* Ge(OH)₃-OGe(OH)₃ cluster model of GeO₂ at the first transition state of germanium–oxygen bond scission by OH⁻ in water, 2 further explicit waters, etchant at 1 mol/L, associative path; at this point: Ge-O forms and H transfer: B3LYP-D4/C-PCM Ge–O_LG distance (LG: leaving group) 1.807 angstrom, imaginary-mode frequency νi (magnitude) 610 cm^-1, length of the forming Ge–O bond 2.094 angstrom, entering group–reaction centre–leaving group angle 86 degrees
* first intermediate in the aqueous cleavage of the Ge-O bond of Ge(OH)3-OSiH3 (a cluster model of SiGe's oxide) by OH⁻, 4 further explicit waters, etchant at 1 mol/L, associative path; at this point: adduct: B3LYP-D4/C-PCM Ge–O_LG distance (LG: leaving group) 1.837 angstrom
* the second transition state in the aqueous cleavage of the Ge-O bond of GeH3-OH by OH⁻, 3 further explicit waters, etchant at 1 mol/L, associative path; at this point: Ge-O breaks and H transfer: B3LYP-D4/C-PCM Ge–O_LG distance (LG: leaving group) 2.348 angstrom, imaginary-mode frequency νi (magnitude) 630 cm^-1